| Crystal | Space group | Functional | Result |
|---|---|---|---|
| triclinic BaMnSn2F8 | P-1 | r2SCAN+U+rVV10 | largest sphere-integrated spin magnetic moment 4.19 Bohr magnetons |
| tetragonal Ag4Au4In | I4/mmm | r2SCAN | mean atomic volume 17.8 Å³/atom |